Compound & Space group & Case & Theory & Result \\
\hline
YZnGa2 & P4/mmm, tetragonal & - & DFT-HSE06 & electronic density of states near the Fermi level (within about 0.4 eV) 0.282 states/eV per atom \\
Ti10Ga6N & P-31m, trigonal & aluminum replacing gallium (Al_Ga), 16.7% Al doping & r2SCAN+SOC & electronic density of states near the Fermi level (within about 0.4 eV) 0.859 states/eV per atom \\
HfNb2WN4 & P-6m2, hexagonal & neutral tungsten vacancy (V_W), supercell size: 32 atoms & AM05 & electronic density of states near the Fermi level (within about 0.4 eV) 0.306 states/eV per atom \\
Nb4WC2N3 & P3m1, trigonal & - & TASK & electronic density of states near the Fermi level (within about 0.4 eV) 0.295 states/eV per atom \\
theta-tantalum(III) nitride & - & palladium replacing tantalum (Pd_Ta), 12.5% Pd doping & DFT-HSE06 & electronic density of states near the Fermi level (within about 0.4 eV) 0.217 states/eV per atom \\
Y4AgIn & P4/mmm & Pd substituting for Ag, 1 in 4 & MS-PBEl & electronic density of states near the Fermi level (within about 0.4 eV) 1.162 states/eV per atom \\
Co2NiB & C2 & Fe substituting for Ni, 1 in 8 & DFT-HSE06 & electronic density of states near the Fermi level (within about 0.4 eV) 0.225 states/eV per atom; spin polarization near E_F -8.54 %; total spin magnetic moment of the cell 33.66 μB; largest local magnetic moment (spin contribution) 3.113 μB \\
ZrPt5Zn4 & P4/mmm, tetragonal & - & DFT-PBEsol & electronic density of states near the Fermi level (within about 0.4 eV) 0.352 states/eV per atom \\